Calculated properties

* Pt diffusion in the fcc Ir matrix, away from grain boundaries: DFT-PBEsol (remark: the same calculation in r2SCAN missed its lab check) E<sub>m</sub>(Pt_Ir–V_Ir) 2.79 eV